We ran LDA on Ga2NAs (R3m) (at 6 GPa) and found that its atomic volume is 15.5 Å³ per atom.